According to HSE06+D3, TaNbI6Br2 in C2 has a mean distance from Ta to its 7 nearest neighbours of 2.766 Å and a mean distance from Nb to its 7 nearest neighbours of 2.780 Å.